Simulation summary

Q: What does r²SCAN give for TaTi3Si4C8 (R3m) (at 6 GPa)?
A: The average volume per atom is 11.5 Å³/atom.